DFT results

Calculations on MgSnSiO5 (#38) (+0.8% [001] uniaxial strain) with PET-MAD-S 1.6 (machine-learned potential) yield a strain energy Es of 0.459 meV per atom and a uniaxial stress (tension positive) of 1.683 GPa.

With PET-OMat-S (machine-learned potential), we obtain for Zr2FeCu3 (#166) a B0 of 123 GPa.

Calculations on an ultrathin sheet of CuFeCl4 (-0.5% in-plane biaxial strain) with PBEsol yield a net spin moment of 0.83 μB per atom.

Calculations on Tb2FeGa8 (#123) with PBE yield a cell volume per atom of 18.4 A^3/atom.

Calculations on ordered AlAs0.5Sb0.5 (#160) (biaxial ε∥ = +1%, (11-20) plane) with PBE (remark: without LO-TO splitting) yield a highest phonon wavenumber at q = 0 (without LO–TO splitting) of 339 cm⁻¹.

With rev-vdW-DF2, we obtain for Ge2Bi2Te5 (#160) (biaxial ε∥ = +1.5%, (0001) plane) a calculated lowest direct bandgap of 0.325 eV.

Calculations on SnBi2Te4 (#119) (at 1 GPa) with GFN1-xTB (tight binding) yield a cell volume per atom of 29.9 A^3/atom.

Calculations on Ga7P3Sb4 (Imm2) with PET-OMat-S (machine-learned potential) yield a formation energy from the elements of -0.20 eV/atom.